Computed values

r²SCAN+rVV10 run on CeFrS₂ (space group P6₃/mmc) finished: CBM effective mass = 0.76 m_e
r²SCAN+rVV10 run on C₂H₆ClNO₄S₂ (space group P2₁/c) finished: CBM effective mass = 2.20 m_e
r²SCAN+rVV10 run on HS₂IO₈ (space group P2₁/c) finished: CBM effective mass = 3.50 m_e
r²SCAN+U run on CoTl₂GeO₆ (space group R3) finished: CBM effective mass = 0.21 m_e
r²SCAN+rVV10 run on PuCe₂Cs₃Te₆ (space group C2/m) finished: CBM effective mass = 49.00 m_e
r²SCAN+rVV10 run on DyPmRb₂Se₄ (space group P2/m) finished: CBM effective mass = 0.55 m_e
r2SCAN run on glaserite-type Ru₂NaRb₃O₈ finished: CBM effective mass = 9.30 m_e
r²SCAN+U run on BaFeNpO5 (space group C2/c) finished: CBM effective mass = 2.30 m_e
r2SCAN run on BaSn2O3 (space group C2/c) finished: CBM effective mass = 0.65 m_e
r2SCAN run on Sn₃CoNa₃S₈ (space group R3̄m) finished: CBM effective mass = 1.10 m_e
r2SCAN run on CuLiSe (space group Pnma) finished: CBM effective mass = 0.21 m_e
r²SCAN+rVV10 run on C16H14N2O (space group P-1) finished: CBM effective mass = 4.30 m_e